First-principles data

## amorphous SiO2 with 4.1 OH per nm², band of the Si-O stretch of OH bonded to Si (mixed with the Si-O stretch of O bonded to Hf and Si; the higher in wavenumber of 2 such; one mode per cell) at the reacting site after the step O-H* + O-HfI3* → (O)2HfI2* + HI (earlier: HfI4 binds at O-H and loses I as HI), 1.5 nm² cell
r2SCAN+rVV10 results
remark: one small patch, and a learned potential made the glass; the product may have lower forms
mean length of the stretching bonds: 1.605 Å
Cartesian force constant between the bond's two atoms (along the bond): 29.7 eV/Å²
share of the named motion in the band: 45 %